Calculated properties

Q: What does HSE06 give for magnesium metavanadate (No. 12) (-1.6% isotropic strain within the (010) plane)?
A: The lowest optical phonon at the zone centre (negative if imaginary) is 94.59 cm⁻¹.

Q: What does PBEsol give for BeMgCd2Te4 (No. 111) (-0.8% isotropic strain within the (001) plane)?
A: The static permittivity is 10.2.